Calculations on the point defect V_O (q = 0) in Ca₂Sr₂Sb₂O (Imm2) (35-atom supercell, referenced to the pure elements) with DFT (PBEsol) yield a formation energy of 6.17 eV.

Calculations on the point defect V_Mg (q = 0) in PtMg₂Li (Fm3̄m) (32-atom supercell, referenced to the pure elements) with r2SCAN meta-GGA yield a formation energy of 1.27 eV.

With DFT (PBE), we obtain for a neutral Zr-on-Al antisite in ZrAlB4 (Pmmm) (24-atom cell, from the pure elements) a formation energy of -2.95 eV.

Calculations on the point defect Co_Si (q = 0) in B20 cobalt monosilicide (silicon-rich, 32 atoms/cell) with MACE-MPA-0 (machine-learned potential) yield a formation energy of 2.78 eV.